Calculations on the aqueous cleavage of the Si-O bond of Si(OPO(OH)2)(OSiH3)2-OSiH3 (a cluster model of SiO2) by OH⁻ (associative pathway, 3 additional explicit waters, etchant concentration 1 mol/L) with ωB97M-V/C-PCM//B3LYP-D4 (remark: this method missed its lab check) yield an activation free energy at 25 °C (largest rise from the reactants or any earlier minimum) of 39.4 kJ mol⁻¹ and a log10 of the Eyring rate constant per bond (s⁻¹) at 25 °C and 1 M etchant of 5.9. With PBE0-D3(BJ)/SMD//B3LYP-D4, we obtain for the aqueous cleavage of the Ge-Si bond of Ge(SiH3)2(OH)-SiH3 (a cluster model of SiGe) by OH⁻ (3 further explicit waters, etchant at 1 mol/L, direct path with no adduct) (remark: this method missed its lab check; ωB97M-V's barriers for Ge and SiGe are far above those from measured etch rates) an activation free energy at 25 °C (largest rise from the reactants or any earlier minimum) of 92.4 kJ mol⁻¹ and a log10 of the Eyring rate constant per bond (s⁻¹) at 25 °C and 1 M etchant of -3.4. Calculations on Si–N scission by OH⁻(aq) in SiH(NH2)2-NHSiH3 (H-rich nitride/polysilazane cluster model) (associative pathway, 3 additional explicit waters, etchant concentration 1 mol/L) with r²SCAN-D4/SMD//B3LYP-D4 (remark: this method missed its lab check; ωB97M-V's Si-N barriers are far below those from measured etch rates) yield an activation free energy at 25 °C (largest rise from the reactants or any earlier minimum) of 51.5 kJ mol⁻¹ and a log10 of the Eyring rate constant per bond (s⁻¹) at 25 °C and 1 M etchant of 3.8. Calculations on nucleophilic cleavage of the Si–Cl bond in SiH(SiH3)2–Cl (a cluster model for Si following a halogen etch) by the F⁻ anion in aqueous media (associative pathway, 3 additional explicit waters, etchant concentration 1 mol/L) with LC-ωPBE-D3(BJ)/SMD//B3LYP-D4 (remark: this method missed its lab check; rough, as its top isn't a saddle) yield an activation free energy at 25 °C (largest rise from the reactants or any earlier minimum) of 36.6 kJ mol⁻¹ and a log10 of the Eyring rate constant per bond (s⁻¹) at 25 °C and 1 M etchant of 6.4. Calculations on germanium–hydrogen bond cleavage by HF in aqueous media for germanium modeled as a Ge(GeH3)(OH)2–H cluster (associative pathway, 3 additional explicit waters, etchant concentration 1 mol/L) with ωB97M-V/C-PCM//B3LYP-D4 (remark: this method missed its lab check; ωB97M-V's barriers for Ge and SiGe are far above those from measured etch rates) yield an activation free energy at 25 °C (largest rise from the reactants or any earlier minimum) of 113.7 kJ mol⁻¹ and a log10 of the Eyring rate constant per bond (s⁻¹) at 25 °C and 1 M etchant of -7.1. With PBE0-D3(BJ)/SMD//B3LYP-D4, we obtain for the aqueous cleavage of the Si-O bond of Si(CH3)-O at a corner of the cage Si4O6, whose other corners bear H (a cluster model of a low-k organosilicate) by HF (associative pathway, 3 additional explicit waters, etchant concentration 1 mol/L) (remark: this method missed its lab check) an activation free energy at 25 °C (largest rise from the reactants or any earlier minimum) of 60.5 kJ mol⁻¹ and a log10 of the Eyring rate constant per bond (s⁻¹) at 25 °C and 1 M etchant of 2.2. Calculations on wet-chemical oxidation of the Si-H bond in Si(OH)3-H with an aqueous H2O2 solution (3 additional explicit waters, etchant concentration 1 mol L⁻¹, via a stepwise oxidation mechanism, not the lowest route located) with DLPNO-CCSD(T)/CBS//B3LYP-D4 plus ωB97M-V/SMD solvation (remark: this method missed its lab check) yield an activation free energy at 25 °C (largest rise from the reactants or any earlier minimum) of 128.0 kJ mol⁻¹. Calculations on the aqueous cleavage of the Si-N bond of Si(OH)3-NHSiH3 (a cluster model of silicon nitride) by HO2⁻ (keeping its O-O bond) (3 further explicit waters, etchant at 1 mol/L, associative path) with PBE0-D3(BJ)/SMD//B3LYP-D4 (remark: this method missed its lab check; ωB97M-V's Si-N barriers are far below those from measured etch rates) yield an activation free energy at 25 °C (largest rise from the reactants or any earlier minimum) of 52.5 kJ mol⁻¹ and a log10 of the Eyring rate constant per bond (s⁻¹) at 25 °C and 1 M etchant of 3.6. Calculations on F⁻-mediated Si–N bond scission in aqueous solution at a SiF-NH vertex of the Si4(NH)6 cage (silicon nitride cluster model, H on the other vertices) (associative pathway, 3 additional explicit waters, etchant concentration 1 mol/L) with PBE0-D3(BJ)/SMD//B3LYP-D4 (remark: this method missed its lab check; ωB97M-V's Si-N barriers are far below those from measured etch rates) yield an activation free energy at 25 °C (largest rise from the reactants or any earlier minimum) of 58.8 kJ mol⁻¹ and a log10 of the Eyring rate constant per bond (s⁻¹) at 25 °C and 1 M etchant of 2.5. Calculations on the B–F bond-breaking reaction between [B(OH)3-F]⁻ and OH⁻ in aqueous medium (3 extra explicit H2O, [etchant] = 1 M, dissociative mechanism) with ωB97M-V/SMD//B3LYP-D4 (remark: this method missed its lab check; continuum solvation is poor at so high a charge) yield an activation free energy at 25 °C (largest rise from the reactants or any earlier minimum) of 58.6 kJ mol⁻¹, a log10 of the Eyring rate constant per bond (s⁻¹) at 25 °C and 1 M etchant of 2.5 and a log_10 of the per-bond second-order Eyring rate constant (M⁻¹ s⁻¹) at 25 °C in the dilute limit of 2.5. With LC-ωPBE-D3(BJ)/SMD//B3LYP-D4, we obtain for the splitting of the silicon–nitrogen bond of Si(OH)2-NH in the Si(OH)2NH(SiH2NH)2 ring, a molecular model of silicon nitride, on reaction with OH⁻ in water (associative pathway, 3 additional explicit waters, etchant concentration 1 mol/L) (remark: this method missed its lab check; ωB97M-V's Si-N barriers are far below those from measured etch rates) an activation free energy at 25 °C (largest rise from the reactants or any earlier minimum) of 56.2 kJ mol⁻¹ and a log10 of the Eyring rate constant per bond (s⁻¹) at 25 °C and 1 M etchant of 2.9. With ωB97M-V/C-PCM//B3LYP-D4, we obtain for the aqueous-phase hydrolysis of the Si-N linkage by H3O⁺ in the Si(NH2)3-NHBH2 cluster representing SiBN (microsolvated by 3 extra waters, 1 mol/L etchant, associative route, not the most favorable path found) (remark: this method missed its lab check; ωB97M-V's Si-N barriers are far below those from measured etch rates) an activation free energy at 25 °C (largest rise from the reactants or any earlier minimum) of 136.3 kJ mol⁻¹.